Computed values

CaGaSn (P3m1) by DFT (r2SCAN) => unscreened plasma energy of free electrons 3.90 eV, least unscreened plasma energy over polarisations 3.66 eV, lowest plasmon 13.01 eV, interband onset 0.64 eV, sunlight absorbed by an opaque piece 52 %, daylight through a 10 nm film 28 %
Co5Al4Si (P4/mmm) by DFT (r2SCAN) => unscreened plasma energy of free electrons 4.21 eV, least unscreened plasma energy over polarisations 3.90 eV, sunlight absorbed by an opaque piece 49 %, daylight through a 10 nm film 34 %, mean interband ε2 from 800 to 2500 nm 21
FeRhPt6 (P4/mmm, No. 123) by DFT (r2SCAN) => unscreened plasma energy of free electrons 5.89 eV, least unscreened plasma energy over polarisations 5.84 eV, plasmonic quality −ε1/ε2 at 633 nm 0.47, sunlight absorbed by an opaque piece 26 %, daylight through a 10 nm film 13 %, width of hyperbolic range 0.00 eV
BaMg4Al (Pmma) by DFT (r2SCAN) => unscreened plasma energy of free electrons 2.94 eV, least unscreened plasma energy over polarisations 2.21 eV, lowest plasmon 10.00 eV, plasmonic quality −ε1/ε2 at 633 nm 0.41, sunlight absorbed by an opaque piece 33 %, daylight through a 10 nm film 17 %